First-principles data

LiMnNb<sub>2</sub>O<sub>6</sub> (space group R3)
functional: r2SCAN meta-GGA
largest atomic moment: 4.04 μB
magnetisation: 0.42 T
size of the spin polarisation at Fermi level: 94 %
lead of parallel spins over the best other order: 20 meV per magnetic atom

ordered Cs<sub>0.5</sub>K<sub>0.5</sub>CaF<sub>3</sub> (space group Imm2)
functional: DD-r2SCANH with spin-orbit coupling
excess of the least direct gap over the band gap by DD-r2SCANH: 0.00 eV